Calculated properties

When the gas-phase ligand exchange via proton transfer Zn(C2H5)2 + (CH3)3CNH2 → Zn((CH3)3CNH)(C2H5) + C2H6 is calculated with PBE0-D3(BJ)//ωB97X-D3(BJ), the heat of reaction ΔH at 298 K is -48.9 kJ mol⁻¹. When Pt(CH3)2(CO)2 + HBr → Pt(CH3)Br(CO)2 + CH4 (gas-phase protonolysis) is calculated with ωB97M-V//ωB97X-D3(BJ) (remark: this method missed its lab check on transition metals' reaction enthalpies), the heat of reaction ΔH at 298 K is -119.8 kJ mol⁻¹, the reaction Gibbs energy ΔrG at 100 °C and 1 bar is -116.0 kJ mol⁻¹, the reaction Gibbs energy ΔrG at 200 °C and 1 bar is -114.7 kJ mol⁻¹, the reaction Gibbs energy ΔrG at 300 °C and 1 bar is -113.3 kJ mol⁻¹ and the reaction Gibbs energy ΔrG at 400 °C and 1 bar is -111.7 kJ mol⁻¹. We ran ωB97M-V//ωB97X-D3(BJ) on the gas-phase abstraction Ti(N(CH3)2)3Cp + CH3 → Ti(CH3NCH2)(N(CH3)2)2Cp + CH4 (remark: this method missed its lab check on transition metals' reaction enthalpies) and found that its heat of reaction ΔH at 298 K is -119.9 kJ mol⁻¹, its reaction Gibbs energy ΔrG at 100 °C and 1 bar is -118.9 kJ mol⁻¹, its reaction Gibbs energy ΔrG at 200 °C and 1 bar is -118.2 kJ mol⁻¹, its reaction Gibbs energy ΔrG at 300 °C and 1 bar is -117.3 kJ mol⁻¹ and its reaction Gibbs energy ΔrG at 400 °C and 1 bar is -116.3 kJ mol⁻¹. We ran PBE0-D3(BJ)//ωB97X-D3(BJ) on the gas-phase reaction Ru(C2H5)Cp(CO)2 + C6H5OH → Ru(OC6H5)Cp(CO)2 + C2H6 (second reactant: a molecular model of a phenolic hydroxyl; surface modeled: an oxidised carbon mask, or a resist) (remark: not checked against measurements) and found that its heat of reaction ΔH at 298 K is -5.7 kJ mol⁻¹. When the gas-phase reaction HfCp2Cl2 + Si(NH2)4 → Hf(NH2)Cp2Cl + SiCl(NH2)3 (second reactant: a molecular model of an amino group; surface modeled: silicon nitride) is calculated with r2SCAN-D4//ωB97X-D3(BJ) (remark: not checked against measurements), the heat of reaction ΔH at 298 K is 50.6 kJ mol⁻¹. We ran CCSD(T)//ωB97X-D3(BJ) on the gas-phase ligand exchange via proton transfer TiF4 + CH3C(O)OH → Ti(CH3C(O)O)F3 + HF (remark: the same calculation in ωB97M-V missed its lab check on transition metals' reaction enthalpies) and found that its heat of reaction ΔH at 298 K is 10.7 kJ mol⁻¹. We ran ωB97M-V//ωB97X-D3(BJ) on the gas-phase ligand exchange via proton transfer NbBr5 + (CH3)2NNH2 → Nb(CH3N(CH3)NH)Br4 + HBr (remark: this method missed its lab check on transition metals' reaction enthalpies) and found that its heat of reaction ΔH at 298 K is -49.8 kJ mol⁻¹, its reaction Gibbs energy ΔrG at 100 °C and 1 bar is -40.4 kJ mol⁻¹, its reaction Gibbs energy ΔrG at 200 °C and 1 bar is -38.1 kJ mol⁻¹, its reaction Gibbs energy ΔrG at 300 °C and 1 bar is -36.0 kJ mol⁻¹ and its reaction Gibbs energy ΔrG at 400 °C and 1 bar is -34.0 kJ mol⁻¹. We ran r2SCAN-D4//ωB97X-D3(BJ) on the gas-phase protolysis NbCl4I + HI → NbCl3I2 + HCl (remark: the same calculation in ωB97M-V missed its lab check on transition metals' reaction enthalpies) and found that its heat of reaction ΔH at 298 K is 9.3 kJ mol⁻¹. When the gas-phase ligand-exchange reaction GeH2(CH3)2 + Al(CH3)3 → GeH(CH3)3 + AlH(CH3)2 is calculated with PBE0-D3(BJ)//ωB97X-D3(BJ) (remark: not checked against measurements), the heat of reaction ΔH at 298 K is 12.8 kJ mol⁻¹. We ran CCSD(T)//ωB97X-D3(BJ) on SnCl3F + HF → SnCl2F2 + HCl (gas-phase protonolysis) and found that its heat of reaction ΔH at 298 K is 32.6 kJ mol⁻¹. When the gas-phase ligand-exchange reaction AlH2F + SiH4 → AlH3 + SiH3F is calculated with PBE0-D3(BJ)//ωB97X-D3(BJ) (remark: not checked against measurements), the heat of reaction ΔH at 298 K is 65.4 kJ mol⁻¹. We ran PW6B95-D3(BJ)//ωB97X-D3(BJ) on the gas-phase ligand-exchange reaction Al(CH3)2Cl + TiCl4 → Al(CH3)Cl2 + Ti(CH3)Cl3 (remark: not checked against measurements) and found that its heat of reaction ΔH at 298 K is 0.3 kJ mol⁻¹. When the gas-phase silylation Ni(EtCp)2 + SiH4 → Ni(EtCp)(SiH3) + EtCpH (EtCpH: 1-ethylcyclopentadiene) is calculated with PBE0-D3(BJ)//ωB97X-D3(BJ) (remark: not checked against measurements), the heat of reaction ΔH at 298 K is 129.8 kJ mol⁻¹. We ran CCSD(T)//ωB97X-D3(BJ) on the gas-phase ligand-exchange reaction Co(CH2CHCH2)(CO)3 + SiCl4 → CoCl(CO)3 + SiCl3CH2CHCH2 (remark: not checked against measurements; a large T1 diagnostic) and found that its heat of reaction ΔH at 298 K is 68.5 kJ mol⁻¹. We ran CCSD(T)//ωB97X-D3(BJ) on GaF2I + HI → GaFI2 + HF (gas-phase protonolysis) and found that its heat of reaction ΔH at 298 K is -46.4 kJ mol⁻¹. We ran CCSD(T)//ωB97X-D3(BJ) on the gas-phase ligand-exchange reaction ReF6 + AlI3 → ReF5I + AlFI2 (remark: not checked against measurements; strong spin-orbit coupling is left out) and found that its heat of reaction ΔH at 298 K is -37.8 kJ mol⁻¹. When the ligand exchange Ni(acac)2 + SiH2I2 → Ni(acac)I + SiH2IOC(CH3)(CHC(CH3)(O)) in the gas phase (acac: acetylacetonate) is calculated with ωB97M-V//ωB97X-D3(BJ) (remark: not checked against measurements; a ground state's spin is unsure), the heat of reaction ΔH at 298 K is 7.4 kJ mol⁻¹, the reaction Gibbs energy ΔrG at 100 °C and 1 bar is 2.7 kJ mol⁻¹, the reaction Gibbs energy ΔrG at 200 °C and 1 bar is 1.4 kJ mol⁻¹, the reaction Gibbs energy ΔrG at 300 °C and 1 bar is 0.2 kJ mol⁻¹ and the reaction Gibbs energy ΔrG at 400 °C and 1 bar is -1.1 kJ mol⁻¹. When BCl2I + HI → BClI2 + HCl (gas-phase protonolysis) is calculated with PW6B95-D3(BJ)//ωB97X-D3(BJ), the heat of reaction ΔH at 298 K is 25.5 kJ mol⁻¹. We ran PW6B95-D3(BJ)//ωB97X-D3(BJ) on the gas-phase abstraction Cu(P(CH3)3)Cp + OH → Cu(P(CH2)(CH3)2)Cp + H2O (remark: the same calculation in ωB97M-V missed its lab check on transition metals' reaction enthalpies) and found that its heat of reaction ΔH at 298 K is -72.9 kJ mol⁻¹. We ran PBE0-D3(BJ)//ωB97X-D3(BJ) on Pt(OH)Cl(CO)2 + H2O → Pt(OH)2(CO)2 + HCl (gas-phase protonolysis) (remark: the same calculation in ωB97M-V missed its lab check on transition metals' reaction enthalpies) and found that its heat of reaction ΔH at 298 K is 88.2 kJ mol⁻¹. When the gas-phase protolysis SiHCl2OH + H2O → SiHCl(OH)2 + HCl is calculated with PW6B95-D3(BJ)//ωB97X-D3(BJ), the heat of reaction ΔH at 298 K is -13.7 kJ mol⁻¹. When the gas-phase ligand exchange Si(CH3)3(N(CH3)2) + GeH4 → SiH(CH3)3 + GeH3N(CH3)2 is calculated with CCSD(T)//ωB97X-D3(BJ) (remark: not checked against measurements), the heat of reaction ΔH at 298 K is 55.1 kJ mol⁻¹. We ran CCSD(T)//ωB97X-D3(BJ) on the gas-phase addition WOCl4 + H2S → W(OH)(SH)Cl4 (remark: not checked against measurements) and found that its heat of reaction ΔH at 298 K is 62.5 kJ mol⁻¹. We ran r2SCAN-D4//ωB97X-D3(BJ) on the gas-phase protolysis Ga(CH3)2(NH2) + NH3 → Ga(CH3)(NH2)2 + CH4 and found that its heat of reaction ΔH at 298 K is -52.2 kJ mol⁻¹. We ran ωB97M-V//ωB97X-D3(BJ) on the gas-phase protolysis AlF3 + (CH3)3CNH2 → Al((CH3)3CNH)F2 + HF and found that its heat of reaction ΔH at 298 K is 75.7 kJ mol⁻¹, its reaction Gibbs energy ΔrG at 100 °C and 1 bar is 83.1 kJ mol⁻¹, its reaction Gibbs energy ΔrG at 200 °C and 1 bar is 85.6 kJ mol⁻¹, its reaction Gibbs energy ΔrG at 300 °C and 1 bar is 88.0 kJ mol⁻¹ and its reaction Gibbs energy ΔrG at 400 °C and 1 bar is 90.4 kJ mol⁻¹. When Al(C2H5)I2 + HI → AlI3 + C2H6 (gas-phase protonolysis) is calculated with r2SCAN-D4//ωB97X-D3(BJ), the heat of reaction ΔH at 298 K is -139.1 kJ mol⁻¹. We ran r2SCAN-D4//ωB97X-D3(BJ) on the gas-phase ligand-exchange reaction RhF6 + SiH2I2 → RhF5I + SiH2FI (remark: not checked against measurements; spin-contaminated; a ground state's spin is unsure) and found that its heat of reaction ΔH at 298 K is -139.6 kJ mol⁻¹. We ran PW6B95-D3(BJ)//ωB97X-D3(BJ) on the gas-phase reaction Mo(cyclo[CH2CHCHCHCHCHCH])(CO)2 + Si(OH)3(Si(OH)3) → Mo(cyclo[CH2CHCHCHCHCHCH])(Si(OH)3)2(CO)2 (second reactant: a molecular model of an oxygen vacancy, which is an Si-Si bond; surface modeled: silica) (remark: not checked against measurements) and found that its heat of reaction ΔH at 298 K is -160.9 kJ mol⁻¹. We ran CCSD(T)//ωB97X-D3(BJ) on TaF5 + CH3CH2OH → Ta(CH3CH2O)F4 + HF (gas-phase protonolysis) (remark: the same calculation in ωB97M-V missed its lab check on transition metals' reaction enthalpies) and found that its heat of reaction ΔH at 298 K is -2.7 kJ mol⁻¹. When the formation of IrH(OH)Cl3 from IrCl3 and H2O by gas-phase oxidative addition is calculated with PW6B95-D3(BJ)//ωB97X-D3(BJ) (remark: the same calculation in ωB97M-V missed its lab check on transition metals' reaction enthalpies; strong spin-orbit coupling is left out), the heat of reaction ΔH at 298 K is -2.1 kJ mol⁻¹. We ran r2SCAN-D4//ωB97X-D3(BJ) on the gas-phase oxidative addition RhH(CO)3 + CH3CH2I → RhH(C2H5)I(CO)3 (remark: the same calculation in ωB97M-V missed its lab check on transition metals' reaction enthalpies) and found that its heat of reaction ΔH at 298 K is -67.7 kJ mol⁻¹. We ran ωB97M-V//ωB97X-D3(BJ) on the gas-phase protolysis SiH(CH3)(OH)2 + H2O → SiH(OH)3 + CH4 and found that its heat of reaction ΔH at 298 K is -113.5 kJ mol⁻¹, its reaction Gibbs energy ΔrG at 100 °C and 1 bar is -109.8 kJ mol⁻¹, its reaction Gibbs energy ΔrG at 200 °C and 1 bar is -108.7 kJ mol⁻¹, its reaction Gibbs energy ΔrG at 300 °C and 1 bar is -107.5 kJ mol⁻¹ and its reaction Gibbs energy ΔrG at 400 °C and 1 bar is -106.3 kJ mol⁻¹.